DFT results

silver aluminum telluride (AgAlTe₂) in I4̄2d, tetragonal, +1.6% (110) biaxial strain, out-of-plane dimension fixed / AM05 / energy difference ΔE with respect to the unstrained lattice 4.969 meV per atom / mean in-plane stress (negative in compression) 1.604 GPa
GaB2N2P in I-4m2, +1.2% biaxial strain in the (001) plane / PBEsol / energy difference ΔE with respect to the unstrained lattice 3.218 meV per atom / mean in-plane stress (negative in compression) 4.585 GPa
Al₄As₃P in R3m, rhombohedral, -1% biaxial strain parallel to (0001) / PET-OMAD-S (machine-learned potential) / energy difference ΔE with respect to the unstrained lattice 2.178 meV per atom / mean in-plane stress (negative in compression) -1.588 GPa
nickel metasilicate (NiSiO₃) in R3̄, rhombohedral, uniaxial strain ∥ [0001]: -1.5% / rigid-ion Morse (force field) / energy difference ΔE with respect to the unstrained lattice 2.278 meV per atom / uniaxial stress (+ tensile, − compressive) -5.343 GPa
Cd2HfSnO6 in R3, -3% biaxial strain in the (0001) plane / r²SCAN / energy difference ΔE with respect to the unstrained lattice 25.00 meV per atom / mean in-plane stress (negative in compression) -10.75 GPa
GaAl3Sb3As in Pmm2, +1.5% biaxial strain in the (100) plane / r²SCAN / energy difference ΔE with respect to the unstrained lattice 4.853 meV per atom / mean in-plane stress (negative in compression) 1.845 GPa
CsH₂N in Cm, monoclinic, +2% biaxial strain parallel to (100) / r²SCAN+D3(BJ) / energy difference ΔE with respect to the unstrained lattice 1.044 meV per atom / mean in-plane stress (negative in compression) 0.458 GPa
AgInO₄Zn₂ in I4̄2m, tetragonal, uniaxial strain ∥ [110]: -2% / r²SCAN+D4+SOC / energy difference ΔE with respect to the unstrained lattice 1.262 meV per atom / uniaxial stress (+ tensile, − compressive) -1.486 GPa
Al₂Ga₂N₅Sc in R3m, rhombohedral, +1% biaxial strain parallel to (0001) / r²SCAN / energy difference ΔE with respect to the unstrained lattice 2.982 meV per atom / mean in-plane stress (negative in compression) 4.058 GPa
AlAs₃In₃P in R3m, rhombohedral, uniaxial strain ∥ [11̄00]: +1.5% / PBEsol / energy difference ΔE with respect to the unstrained lattice 1.506 meV per atom / uniaxial stress (+ tensile, − compressive) 1.241 GPa
Mg2CdZnTe4 in P-4m2, +2% biaxial strain in the (110) plane / WC / energy difference ΔE with respect to the unstrained lattice 3.107 meV per atom / mean in-plane stress (negative in compression) 0.745 GPa
SC16 gallium arsenide in Pa3̄, cubic, +3% strain along [001], no Poisson relaxation / Tersoff (force field) / energy difference ΔE with respect to the unstrained lattice 7.680 meV per atom / uniaxial stress (+ tensile, − compressive) 3.920 GPa
Ge₃S₂Se₃Sn₂ in R3m, rhombohedral, -2.25% strain along [0001], no Poisson relaxation / r²SCAN / energy difference ΔE with respect to the unstrained lattice 0.930 meV per atom / uniaxial stress (+ tensile, − compressive) -0.553 GPa
BiOS₂Sb in P4/nmm, tetragonal, -1.5% biaxial strain parallel to (001) / rVV10 / energy difference ΔE with respect to the unstrained lattice 5.576 meV per atom / mean in-plane stress (negative in compression) -2.785 GPa
Cs2RbAsF6 in Fm-3m, +1.6% uniaxial strain along [110], other dimensions held / PET-MAD-S 1.6 (machine-learned potential) / energy difference ΔE with respect to the unstrained lattice 0.817 meV per atom / uniaxial stress (+ tensile, − compressive) 0.780 GPa
stannite-type Cu₂SiTe₄Zn, +2.4% biaxial strain parallel to (100) / PBEsol / energy difference ΔE with respect to the unstrained lattice 6.631 meV per atom / mean in-plane stress (negative in compression) 1.666 GPa
Al₄As₄BSb in I4̄m2, tetragonal, +4.5% shear deformation between [100] and [001] / LDA / energy difference ΔE with respect to the unstrained lattice 7.188 meV per atom / τ_shear 2.379 GPa
GeO₈SiZr₂ in I4̄m2, tetragonal, -1% biaxial strain parallel to (110) / PBEsol / energy difference ΔE with respect to the unstrained lattice 2.185 meV per atom / mean in-plane stress (negative in compression) -3.107 GPa
In₂N₃Sc in P3m1, trigonal, +2% biaxial strain parallel to (0001) / PET-MAD-S 1.6 (machine-learned potential) / energy difference ΔE with respect to the unstrained lattice 9.998 meV per atom / mean in-plane stress (negative in compression) 5.119 GPa
PtNiCuAl3 in P3m1, -1.2% uniaxial strain along [1-100] / MACE-MPA-0 (machine-learned potential) / energy difference ΔE with respect to the unstrained lattice 0.419 meV per atom / uniaxial stress (+ tensile, − compressive) -0.926 GPa
Al₃AsSb₂ in I4̄m2, tetragonal, -3.6% biaxial strain parallel to (001) / optB86b-vdW / energy difference ΔE with respect to the unstrained lattice 20.69 meV per atom / mean in-plane stress (negative in compression) -3.485 GPa
CoIr3Sb4Te4 in R3, +2.4% biaxial strain in the (0001) plane, other dimensions held / SCAN+rVV10 / energy difference ΔE with respect to the unstrained lattice 22.46 meV per atom / mean in-plane stress (negative in compression) 6.684 GPa
AlInN₂ in I4̄2d, tetragonal, -1.5% strain along [001], no Poisson relaxation / SevenNet-0 (machine-learned potential) / energy difference ΔE with respect to the unstrained lattice 1.930 meV per atom / uniaxial stress (+ tensile, − compressive) -3.169 GPa
AgAsSc₂Se₂ in I4̄m2, tetragonal, uniaxial strain ∥ [100]: +1% / PBEsol / energy difference ΔE with respect to the unstrained lattice 0.191 meV per atom / uniaxial stress (+ tensile, − compressive) 0.225 GPa
Cd₂HgS₆Zn₃ in P3m1, trigonal, +2% (101̄0) biaxial strain, out-of-plane dimension fixed / r²SCAN / energy difference ΔE with respect to the unstrained lattice 8.424 meV per atom / mean in-plane stress (negative in compression) 2.877 GPa
GeBi4Te7 in P-3m1, +4.5% shear strain between [1-100] and [0001] / r²SCAN+rVV10 / energy difference ΔE with respect to the unstrained lattice 5.371 meV per atom / τ_shear 1.172 GPa
MgSe₃TeZn₃ in Amm2, orthorhombic, -3% biaxial strain parallel to (001) / PBEsol / energy difference ΔE with respect to the unstrained lattice 9.527 meV per atom / mean in-plane stress (negative in compression) -2.116 GPa
TaNi6Sn in P4/mmm, -2% biaxial strain in the (110) plane / PET-OMat-S (machine-learned potential) / energy difference ΔE with respect to the unstrained lattice 10.50 meV per atom / mean in-plane stress (negative in compression) -6.702 GPa
Ge₇Si in P4̄m2, tetragonal, uniaxial strain ∥ [110]: -1% / Tersoff (force field) / energy difference ΔE with respect to the unstrained lattice 0.801 meV per atom / uniaxial stress (+ tensile, − compressive) -1.147 GPa
MgO₂Zn in R3̄m, rhombohedral, uniaxial strain ∥ [0001]: +0.8% / PBEsol / energy difference ΔE with respect to the unstrained lattice 0.393 meV per atom / uniaxial stress (+ tensile, − compressive) 2.199 GPa
CuHgNaSe₄Sn in I4̄, tetragonal, +2.4% (110) biaxial strain, out-of-plane dimension fixed / r²SCAN+rVV10 / energy difference ΔE with respect to the unstrained lattice 9.994 meV per atom / mean in-plane stress (negative in compression) 2.347 GPa
tellurium (Te) in P3₁21, trigonal, +1.5% shear deformation between [0001] and [11̄00] / vdW-DF3-opt1 (remark: doubtful: it relaxed to a cell whose proportions differ from the given one's by over 8%) / energy difference ΔE with respect to the unstrained lattice 1.062 meV per atom / τ_shear 0.710 GPa